We ran DFT (r2SCAN) on rhombohedral Y2Tc3Al in R-3m and found that its mean atomic volume is 18 A^3/atom. When orthorhombic Ag2GeO3 in P2_12_12_1 is calculated with DFT (r2SCAN), the self-trapped hole (STH) level above Ev is 0.46 eV and the self-trapping energy for holes is 0.04 eV. We ran DFT (r2SCAN) on Cd3Zn12MnSe16 in I-43m and found that its density ρ is 5.29 g/cm3, its energy relative to the most stable decomposition products is 14 meV/atom and its cohesive energy is 2.84 eV atom⁻¹. We ran r2SCAN, of the electrons alone, at long wavelengths on rhombohedral Ta2Mo2O11 in R-3m and found that its n_max − n_min is 0.143 and its optical refractive index is 2.038. We ran hybrid DFT (HSE06) on orthorhombic ZnP2 in Imm2 and found that its theoretical bandgap is 0.0 eV. Measurements on ZnP2 (black modification (type 2)) find a band gap of 1.6 eV (single crystal, 2 K, from C exciton series, E parallel to c). When Cu3Au-type Pt3Cd is calculated with DFT (r2SCAN), the density ρ is 18.05 g/cm3, the energy relative to the most stable decomposition products is -3 meV/atom, the cohesive energy is 4.75 eV atom⁻¹ and the electronic density of states at the Fermi level N(EF) is 0.99 per eV per atom. When orthorhombic Cu2GeSe3 is calculated with r2SCAN+rVV10, the total magnetic moment per atom is 0.0 μB/atom. When Rb2Sn2O3 in R-3m is calculated with HSE06+D3, the theoretical bandgap is 1.6 eV.